Simulation summary

Crystal; Space group; System; Method; Remark; Ionization potential [eV]
BiSb3S3Te3; -; two-dimensional crystal; HSE06; doubtful; 5.7
In2PSb; P3m1; (11-20) surface, 8.7 Å film; PBEsol; -; 5.0